DFT results

[r²SCAN] LaGaZrO5 [C2/c, monoclinic]: hole effective mass at 6° from the normal to the bc plane = 1.4 mₑ, hole eff. mass (6° from c) = 2.9 mₑ, effective hole mass parallel to b = 9.6 mₑ
[r²SCAN+rVV10] KCeAuS3 [Cmcm, orthorhombic]: m_h* along a = 0.79 mₑ, hole effective mass along the c axis = 2.6 mₑ
[r²SCAN] RbNp(PO4)2 [C2/m]: effective hole mass parallel to b = 4.5 mₑ, m_h* along a = 18 mₑ
[r²SCAN] Ba2ThP2N6 [R-3m]: ab-plane hole mass = 0.68 mₑ, hole effective mass along the c axis = 3.1 mₑ
[r²SCAN] T′-La2CuO4 [I4/mmm, tetragonal]: ab-plane hole mass = 0.35 mₑ
[r²SCAN] Rb3B6O10Cl [R3m, rhombohedral]: ab-plane hole mass = 8.6 mₑ, hole effective mass along the c axis = 20 mₑ
[r²SCAN+rVV10] Ra2Te3 [P-1, triclinic]: hole effective mass at 24° from the normal to the bc plane = 0.60 mₑ, hole effective mass at 6° from the b axis = 0.69 mₑ, effective hole mass along a direction tilted 18° from the normal to the a–b plane = 0.94 mₑ
[r²SCAN+U+rVV10] Tl2MoBr6 [I4/m, tetragonal]: ab-plane hole mass = 1.3 mₑ, hole effective mass along the c axis = 2.3 mₑ
[r²SCAN+rVV10] Ag4TiTe4 [I-42m]: ab-plane hole mass = 0.78 mₑ, hole effective mass along the c axis = 4.7 mₑ
[r²SCAN] Na2BrCl [R-3m, rhombohedral]: ab-plane hole mass = 1.7 mₑ
[r²SCAN+rVV10] K3Ca2UTe6 [C2/m, monoclinic]: hole effective mass at 2 degrees from the crystallographic a direction = 1.8 mₑ, effective hole mass parallel to b = 6.9 mₑ, effective hole mass along a direction tilted 2° from the normal to the a–b plane = 12 mₑ
[r²SCAN+U+rVV10] Co2(CO3)Cl2 [P2_1/m, monoclinic]: effective hole mass parallel to b = 6.1 mₑ, m_h* along a = 8.4 mₑ
[r²SCAN] CaBePH [P3m1, trigonal]: ab-plane hole mass = 0.44 mₑ, hole effective mass along the c axis = 0.55 mₑ
[r²SCAN] NaP4N7 [C2/c, monoclinic]: hole effective mass along the c axis = 0.77 mₑ, hole effective mass perpendicular to the bc plane = 14 mₑ, effective hole mass parallel to b = 18 mₑ
[r²SCAN] SrPO3F [P2_1/c, monoclinic]: hole effective mass at 25 degrees from the crystallographic a direction = 7.3 mₑ, effective hole mass parallel to b = 7.4 mₑ, effective hole mass along a direction tilted 25° from the normal to the a–b plane = 19 mₑ
[r²SCAN+rVV10] U2S3I2 [C2/m, monoclinic]: effective hole mass parallel to b = 0.65 mₑ, m_h* at 15° from [101] = 5.3 mₑ, m_h* at 4° from [10−1] = 12 mₑ
[r²SCAN+U] FeInO3 [R-3, rhombohedral]: ab-plane hole mass = 3.1 mₑ
[r²SCAN+U+rVV10] krautite MnHAsO4·H2O: m_h* along a = 0.98 mₑ
[r²SCAN+U] Cr3Ti3Nb2O16 [P1, triclinic]: hole effective mass at 19° from the normal to the bc plane = 3.7 mₑ, m_h* at 4° from [011] = 8.2 mₑ, m_h* at 12° from [1−11] = 12 mₑ
[r²SCAN] Ca3CrN4 [Pbca, orthorhombic]: effective hole mass parallel to b = 4.0 mₑ, hole effective mass along the c axis = 5.1 mₑ, m_h* along a = 9.1 mₑ
[r²SCAN] KY(SeO3)2 [Pnma, orthorhombic]: m_h* along a = 1.4 mₑ, hole effective mass along the c axis = 2.9 mₑ, effective hole mass parallel to b = 8.0 mₑ
[r²SCAN] AgScSe2 [P2_12_12_1, orthorhombic]: effective hole mass parallel to b = 0.41 mₑ, hole effective mass along the c axis = 0.69 mₑ, m_h* along a = 1.2 mₑ
[r²SCAN] InCrO4Cl [C2/m, monoclinic]: effective hole mass parallel to b = 1.7 mₑ, hole effective mass at 2 degrees from the crystallographic a direction = 4.5 mₑ, effective hole mass along a direction tilted 2° from the normal to the a–b plane = 17 mₑ
[r²SCAN+rVV10] K3La2AcS6 [C2/m]: effective hole mass parallel to b = 2.0 mₑ, m_h* along a = 2.2 mₑ, out-of-plane hole effective mass (⊥ ab) = 4.6 mₑ